Computed values

Task: estimate the PBEsol result for Li4Lu5Zr10N20 (C2/m).
Answer: net magnetization 0.00 μB per atom

Q: What does r²SCAN give for CaZr2N3 (P-3m1)?
A: The net magnetization is 0.00 μB per atom.

Q: What does r2SCAN+rVV10 give for Ac10N9H (P4/m)?
A: The net magnetization is 0.00 μB per atom.

Q: What does r²SCAN give for ordered In0.5Ga1.5O3 (P-1)?
A: The net magnetization is 0.00 μB per atom.

Task: estimate the HSE06 result for MgBe2S3 (Cmc21).
Answer: net magnetization 0.00 μB per atom

Task: estimate the r²SCAN result for V3Cd4C2 (R-3m).
Answer: net magnetization 0.00 μB per atom

Q: What does r2SCAN+rVV10 give for LaPS (Pnma)?
A: The net magnetization is 0.00 μB per atom.

Task: estimate the r²SCAN result for Ac2O2Te (P-3m1).
Answer: net magnetization 0.00 μB per atom

Task: estimate the r²SCAN result for Ba2O (P-3m1).
Answer: net magnetization 0.00 μB per atom

Q: What does r²SCAN give for ScInO3 (Ibca)?
A: The net magnetization is 0.00 μB per atom.

Q: What does r²SCAN give for BaTb2Rh3Ir3 (P-3m1) (remark: 4f moments left out)?
A: The net magnetization is 0.00 μB per atom.

Task: estimate the r²SCAN result for ScIr3Sn2 (P-6m2).
Answer: net magnetization 0.00 μB per atom

Q: What does r²SCAN give for Rh3Sn2Bi (P6/mmm)?
A: The net magnetization is 0.00 μB per atom.

Task: estimate the r²SCAN result for Zr4RhIn (P4/mmm).
Answer: net magnetization 0.00 μB per atom

Q: What does r²SCAN give for Sc4As2O (I4/mmm)?
A: The net magnetization is 0.00 μB per atom.

Task: estimate the r²SCAN result for PuV2O7 (Pa-3) (remark: the magnetic order is undecided).
Answer: net magnetization 0.40 μB per atom